First-principles data

## low-density non-crystalline InGaZnO4 (mass density 5.53 g/cm³), Ga atom (neighbours O at 1.84, 1.88 and 1.88 Å; H at 1.58 Å; nearest metal Zn at 2.91 Å; 1.58 Å from the defect) at an O vacancy holding two H (charge 0; as two H on metals; the missing O was bonded to 1 In and 2 Ga; nearest metals Ga at 1.6 Å, In at 2.2 Å, Ga at 2.5 Å, Zn at 2.9 Å and Ga at 3.6 Å)
r2SCAN meta-GGA results
remark: such values missed their lab check; a learned potential made the glass
C_Q (e²qQ/h) of ⁷¹Ga: -18.6 MHz
asymmetry parameter η of the electric field gradient tensor: 0.84

## a-In–Ga–Zn–O with cation ratio In:Ga:Zn = 1:3:2, Ga atom (bonded to 4 O at 1.81 to 1.93 Å), non-defective cell, melt-quench realization 4
HSE06 on r2SCAN geometries results
remark: such values missed their lab check; a learned potential made the glass; the sign means little, as η is near 1
C_Q (e²qQ/h) of ⁷¹Ga: 17.2 MHz

## amorphous In-Ga-Zn oxide (In:Ga:Zn = 4:1:1), Ga atom (bonded to 5 O at 1.85 to 2.05 Å), defect-free, quenched sample 4
LAK on r2SCAN geometries results
remark: such values missed their lab check; a learned potential made the glass; the sign means little, as η is near 1
C_Q (e²qQ/h) of ⁷¹Ga: 14.2 MHz

## a-In–Ga–Zn–O with cation ratio In:Ga:Zn = 1:2:1, Ga atom (bonded to 4 O; 3.56 Å from the defect) at interstitial H (charge -1; as a hydroxyl; nearest metals Zn at 2.3 Å, Zn at 2.4 Å, Ga at 2.5 Å, In at 2.7 Å and In at 3.0 Å)
HSE06 on r2SCAN geometries results
remark: such values missed their lab check; a learned potential made the glass; metals trap two of the electrons, and in HSE06 such forms are almost never as stable as charge +1
C_Q (e²qQ/h) of ⁷¹Ga: -9.6 MHz

## a-Ga-Zn-O (cation ratio Ga:Zn = 1:2), Ga atom (with a share of the trapped electrons; neighbours O at 1.86, 1.88 and 2.12 Å; nearest metal Zn at 2.49 Å; 1.48 Å from the defect) at an O vacancy (charge 0; the missing O was bonded to 1 Ga and 2 Zn; nearest metals Zn at 1.4 Å, Ga at 1.5 Å, Zn at 2.2 Å, Ga at 3.2 Å and Ga at 3.5 Å)
r2SCAN meta-GGA results
remark: such values missed their lab check; a learned potential made the glass
C_Q (e²qQ/h) of ⁷¹Ga: 29.8 MHz
asymmetry parameter η of the electric field gradient tensor: 0.75

## a-In–Ga–Zn–O with cation ratio In:Ga:Zn = 4:2:3, Ga atom (bonded to 4 O; 2.97 Å from the defect) at an O vacancy (charge +2; the missing O was bonded to 3 In; nearest metals In at 2.3 Å, In at 2.4 Å, In at 2.7 Å, Ga at 3.0 Å and Zn at 3.1 Å)
LAK on r2SCAN geometries results
remark: such values missed their lab check; a learned potential made the glass; includes a lasting rearrangement of the glass
C_Q (e²qQ/h) of ⁷¹Ga: 18.0 MHz

## am-Ga2O3, Ga atom (bonded to 5 O; 2.54 Å from the defect) at interstitial H (charge -1; as a hydroxyl; nearest metals Ga at 2.4 Å, Ga at 2.4 Å, Ga at 2.5 Å, Ga at 2.8 Å and Ga at 3.2 Å)
r2SCAN meta-GGA results
remark: such values missed their lab check; a learned potential made the glass; metals trap two of the electrons, and in HSE06 such forms are almost never as stable as charge +1; includes a lasting rearrangement of the glass
C_Q (e²qQ/h) of ⁷¹Ga: 14.0 MHz
asymmetry parameter η of the electric field gradient tensor: 0.47

## a-In–Ga–Zn–O with cation ratio In:Ga:Zn = 2:1:1, Ga atom (bonded to 4 O; 3.41 Å from the defect) at an O vacancy holding two H (charge 0; as two H on metals; the missing O was bonded to 1 In, 1 Ga and 2 Zn; nearest metals In at 1.9 Å, Ga at 2.0 Å, Zn at 2.1 Å, Zn at 2.2 Å and Zn at 3.6 Å)
r2SCAN meta-GGA results
remark: such values missed their lab check; a learned potential made the glass
C_Q (e²qQ/h) of ⁷¹Ga: -19.6 MHz
asymmetry parameter η of the electric field gradient tensor: 0.56